[r²SCAN shifted to the HSE06 gap] Sr3C3Te in P-6m2: computed offset of the absorption onset above the band gap = 0.65 eV, direct absorption edge (α = 10 μm⁻¹) = 2.40 eV, optical absorption coefficient for vertical transitions at a wavelength of 589 nm = 0.00 per μm, ideal solar cell efficiency η (thickness L = 0.5 μm, direct absorption) = 10.2 %
[r²SCAN shifted to the HSE06 gap] RbAuH2 in I4/mcm: computed offset of the absorption onset above the band gap = 1.19 eV, direct absorption edge (α = 10 μm⁻¹) = 3.75 eV, optical absorption coefficient for vertical transitions at a wavelength of 589 nm = 0.00 per μm, ideal solar cell efficiency η (thickness L = 0.5 μm, direct absorption) = 1.2 %
[r²SCAN shifted to the HSE06 gap] W2ScCuO8 in C2/c: computed offset of the absorption onset above the band gap = 0.18 eV, direct absorption edge (α = 10 μm⁻¹) = 2.20 eV, optical absorption coefficient for vertical transitions at a wavelength of 589 nm = 2.1 per μm, ideal solar cell efficiency η (thickness L = 0.5 μm, direct absorption) = 19.1 %
[r²SCAN shifted to the HSE06 gap] MoBaLiN3 in Cmcm: computed offset of the absorption onset above the band gap = 0.29 eV, direct absorption edge (α = 10 μm⁻¹) = 2.00 eV, optical absorption coefficient for vertical transitions at a wavelength of 589 nm = 13 per μm, ideal solar cell efficiency η (thickness L = 0.5 μm, direct absorption) = 22.9 %
[r²SCAN+rVV10 shifted to the HSE06 gap] Tl3GdS3 in P21/m: computed offset of the absorption onset above the band gap = 0.74 eV, direct absorption edge (α = 10 μm⁻¹) = 2.69 eV, optical absorption coefficient for vertical transitions at a wavelength of 589 nm = 0.00 per μm, ideal solar cell efficiency η (thickness L = 0.5 μm, direct absorption) = 10.3 %
[r²SCAN+rVV10 shifted to the HSE06 gap] ZrNp2Rb2S6 in C2/m: computed offset of the absorption onset above the band gap = 0.30 eV, direct absorption edge (α = 10 μm⁻¹) = 1.58 eV, optical absorption coefficient for vertical transitions at a wavelength of 589 nm = 36 per μm, ideal solar cell efficiency η (thickness L = 0.5 μm, direct absorption) = 24.1 %
[r²SCAN+rVV10 shifted to the HSE06 gap] C10H10N4PtS4 in P-1: computed offset of the absorption onset above the band gap = 0.01 eV, direct absorption edge (α = 10 μm⁻¹) = 1.03 eV, optical absorption coefficient for vertical transitions at a wavelength of 589 nm = 19 per μm, ideal solar cell efficiency η (thickness L = 0.5 μm, direct absorption) = 25.4 %
[r²SCAN shifted to the HSE06 gap] TaBi2LiS6 in R3: computed offset of the absorption onset above the band gap = 0.12 eV, direct absorption edge (α = 10 μm⁻¹) = 2.16 eV, optical absorption coefficient for vertical transitions at a wavelength of 589 nm = 5.9 per μm, ideal solar cell efficiency η (thickness L = 0.5 μm, direct absorption) = 22.3 %